First-principles data

Crystal	System	Theory	Remark	Spacing between the facing atomic planes of layers 1 and 2 (from the bottom) [Å]	Spacing between the facing atomic planes of layers 2 and 3 (from the bottom) [Å]	Spacing between the facing atomic planes of layers 3 and 4 (from the bottom) [Å]
van der Waals stack of 4 WS2 layers ordered AbA, BcB, CaC, AbA from the bottom up	stacking notation starts at the bottom, capitals mark anions	rev-vdW-DF2	not checked against measurements	3.051	3.050	3.051